First-principles data

Calculations on cubic HfRuCu4 (F-43m) with LDA yield a volume of 12.5 Å³/atom.
With rSCAN, we obtain for Al2CTe (I-42d) (remark: doubtful: it includes the strain energy of another functional's geometry) a formation energy of -0.30 eV/atom.
With LDA+U, we obtain for orthorhombic TiO2 (Pna21) (uniaxial strain ε = -1% along [010]) a calculated band gap of 3.66 eV. Experiment gives unstrained TiO2 (phase not stated) a band gap of 3.2 eV (pure).
With LAK, we obtain for rhombohedral In2Al3N4Sb (R3m) a density of states within about 0.2 eV of the Fermi level of 0.101 states/eV per atom.
With HSE12s, we obtain for orthorhombic MgY3N (Pmmm) a volume of 23.7 Å³/atom.
Calculations on Ta2NiAl3 (P63/mmc) with SevenNet-l3i5 (machine-learned potential) yield a formation energy of -0.46 eV/atom.
Calculations on TaMnCoAl (F-43m) (at 1.5 GPa) with r2SCAN yield a lowest optical phonon at the zone centre (negative if imaginary) of 217.0 cm⁻¹, a mean lattice thermal conductivity at 300 K of 27.53 W/(m K) and a mean lattice thermal conductivity at 300 K with a single isotope of each element of 27.53 W/(m K).
With PET-MAD-S 1.6 (machine-learned potential), we obtain for hexagonal NaBrF2 (P63/mmc) (uniaxial strain ε = -1% along [0001]) a volume of 18.1 Å³/atom.
Calculations on tetragonal Ba2RuRhSn2 (P-4m2) (with the lattice vectors of Ba2RuRhGe2) with AM05+SOC yield a density of states within about 0.2 eV of the Fermi level of 0.853 states/eV per atom.
Calculations on hexagonal Mg3PtAl3Ge2 (P-62m) with r2SCAN yield a formation energy of -0.50 eV/atom.
Calculations on tetragonal Ag2RaSiS4 (I-42m) with PBEsol yield a volume of 22.8 Å³/atom.
Calculations on Mg2RuGa3 (R-3m) with PBEsol yield a lattice constant a of 5.231 Å, a lattice constant c of 12.37 Å, a density of 6.101 g/cm³ and a mean distance to the nearest neighbour of 2.680 Å.
With rVV10, we obtain for rhombohedral Cd5SSe2Te2 (R3m) a volume of 31.7 Å³/atom.
With PET-OMAD-S (machine-learned potential), we obtain for MgP2 (Pna21) (remark: without LO-TO splitting) a highest zone-center phonon of 455 cm-1.
Calculations on hexagonal LiNbO2 (P63/mmc) (-1% (10-10) biaxial strain) with PBEsol yield a static dielectric constant of 14.3.
Calculations on tetragonal Ca3AsIBr2 (P4/mmm) with HSE06 yield a calculated band gap of 2.26 eV.
Calculations on orthorhombic Zr3SeS (Cmcm) with rev-vdW-DF2 (remark: doubtful: it includes the strain energy of another functional's geometry) yield a formation energy of -1.23 eV/atom.
Calculations on orthorhombic RbAgO2 (Pmmm) (with the lattice vectors of KAgO2) with vdW-DF-C09 (remark: without LO-TO splitting) yield a highest zone-center phonon of 588 cm-1.
With LDA, we obtain for rhombohedral CdAg (R-3m) (remark: doubtful) a mean Fermi velocity of 12.97 10⁵ m/s.
Calculations on Sb2S3 (P-3m1) with B3LYP yield a calculated smallest direct gap of 1.530 eV. In the lab, Sb2S3 (Pnma) shows a smallest direct gap of 1.72 eV (single crystal, direct, optical absorption).
Calculations on orthorhombic MgZn2Se2Te (Imm2) with HSE06 yield a lattice constant a of 4.179 Å, a lattice constant b of 12.68 Å, a lattice constant c of 5.931 Å, a density of 4.655 g/cm³ and a mean distance to the nearest neighbour of 2.519 Å.
Calculations on tetragonal CdBeZn2O4 (I-42m) with PBE0 yield a volume of 11.1 Å³/atom.
Calculations on HfTaAg (P4/nmm) with r2SCAN yield a volume of 18.8 Å³/atom.
With PBEsol, we obtain for LaHf3 (P-6m2) a resistivity times mean free path, ρλ (in the basal plane) of 13.13 10⁻¹⁶ Ω m² and a resistivity times mean free path, ρλ (along c) of 21.12 10⁻¹⁶ Ω m².
With LAK, we obtain for Nb4AsP3 (Pmm2) (remark: doubtful: it includes the strain energy of another functional's geometry) a formation energy of -0.91 eV/atom.
Calculations on ZrCuGaAl (Pmmm) with SCAN yield a density of states within about 0.2 eV of the Fermi level of 0.353 states/eV per atom and a mean Fermi velocity of 5.989 10⁵ m/s.
Calculations on InAlPAs (P3m1) with PET-OMAD-S (machine-learned potential) yield a volume of 24.1 Å³/atom.
Calculations on cubic NbIrTiAl (F-43m) with HSE06 (remark: not the ground state) yield a magnetic moment of 0.75 μB/atom.
With PET-MAD-S 1.6 (machine-learned potential), we obtain for tetragonal ScInN2 (I41/amd) an elastic constant C44 of 143.0 GPa, a Poisson's ratio (Hill average) of 0.246, a longitudinal speed of sound in a polycrystal of 7.356 km/s, a transverse speed of sound in a polycrystal of 4.271 km/s and an elastic Debye temperature of 617.3 K.
With LC-ωPBE, we obtain for orthorhombic KLaTi2O6 (Imm2) (with the lattice vectors of KLaSn2O6) a calculated band gap of 9.48 eV.
With PBEsol, we obtain for hexagonal TiSi2C3 (P63mc) a long-wavelength refractive index (mean over directions) of 3.376.
With r2SCAN, we obtain for CrMo (Fd-3m) a volume of 13.6 Å³/atom.